Computed values

According to PBE+D3(BJ), GdOBr (P4/nmm) (-2% biaxial strain in the (001) plane) (remark: without LO-TO splitting) has a highest-frequency Γ mode without LO–TO splitting of 525 cm^-1.
At the GGA-PBEsol level, CdSnO3 (R32) (+1.5% biaxial strain in the (0001) plane) (remark: without LO-TO splitting) shows a highest-frequency Γ mode without LO–TO splitting of 598 cm^-1.
According to GFN1-xTB (tight binding), B4NPAs2 (Pmm2) (remark: without LO-TO splitting) has a highest-frequency Γ mode without LO–TO splitting of 1114 cm^-1.
At the GGA-PBE level, TiSiO4 (P-421m) (remark: without LO-TO splitting) shows a highest-frequency Γ mode without LO–TO splitting of 834 cm^-1.